orthorhombic Al₂PAsO₈ [Cmmm, #65]; r²SCAN+D3(BJ); electron effective mass m* 0.40 m₀
InGaAl2N4 [Amm2], -1.5% biaxial strain in the (001) plane; DFT (r2SCAN); cell volume per atom 11.7 Å³ per atom
monoclinic VW₂S₅Te [Cm, #8]; DFT (LDA) (remark: doubtful: it includes the strain energy of another functional's geometry); formation energy per atom -0.86 eV atom⁻¹
trigonal InSrP [P3m1, #156]; DFT (r2SCAN); lattice parameter a 4.190 Å; unit-cell edge length c 5.640 Å; theoretical density 4.521 g cm⁻³; average nearest-neighbor distance ⟨d_NN⟩ 2.820 Å
hexagonal Zr₂Hf₃Sc [P6̄2m, #189]; SevenNet-l3i5 (machine-learned potential) (remark: without LO-TO splitting); top zone-centre optical mode 140 cm^-1
trigonal ordered Ga₀.₂₅Al₀.₇₅As₀.₇₅Sb₀.₂₅ [P3m1, #156], +2.4% biaxial strain in the (0001) plane, other dimensions held; DFT-PBEsol; minimum optical phonon frequency ω_min at the Γ point (imaginary modes negative) 44.12 cm^-1
tetragonal Mn₈Pd [I4/mmm, #139], on the lattice of PdNi8; HISS; calculated bandgap 0.00 eV
tetragonal Ag₂MgSiS₄ [I4̄2m, #121], at 1 GPa; DFT (LDA); cell volume per atom 20.2 Å³ per atom
β-Nb₂C [P3̄1m, #162]; AM05; formation energy per atom -0.56 eV atom⁻¹; vs lab value: Nb2C (phase not stated): formation enthalpy -45.4 kcal/mol (298 K)
hexagonal BiSeBr [P6₃mc, #186], +0.75% biaxial strain in the (0001) plane; DFT (LDA); strain-induced change in total energy 0.614 meV/atom; average of the two in-plane principal stresses (tension taken as positive) 0.472 GPa
orthorhombic ordered Mg₀.₂Cd₀.₈Se₀.₂Te₀.₈ [Imm2, #44]; DFT-PBEsol (remark: without LO-TO splitting); top zone-centre optical mode 272 cm^-1
monoclinic Zn₂GeSeS₃ [Cm, #8]; DFT (r2SCAN); electron effective mass m* 0.29 m₀
ZnIn2Se4 [P-42m]; PET-OMat-S (machine-learned potential); bulk modulus B 34 GPa
monoclinic ordered Hf₀.₅Zr₀.₂₅Ti₀.₂₅SSe [C2/m, #12]; r²SCAN+D3(BJ); theoretical density 5.621 g cm⁻³; average nearest-neighbor distance ⟨d_NN⟩ 2.532 Å; lattice parameter a 12.05 Å; lattice parameter b 7.296 Å; unit-cell edge length c 8.638 Å; interaxial angle β in the conventional cell 133.0 °
CrVO4-type VInO₄, -1.6% uniaxial strain along [100]; TASK; calculated lowest direct band-gap energy E_dir 4.091 eV
orthorhombic IrNi₂Mn₃Hf₆ [Immm, #71]; MACE-MPA-0 (machine-learned potential); Voigt–Reuss–Hill shear modulus 61.48 GPa; E_VRH 162.2 GPa; highest Γ-point phonon frequency of the simulation cell 184.6 cm^-1; mixing enthalpy with respect to Fm3̄m Hf₂MnIr and Fm3̄m Hf₂MnNi 7.325 meV/atom; VRH Poisson's ratio 0.319; polycrystalline longitudinal sound velocity 4.185 km s⁻¹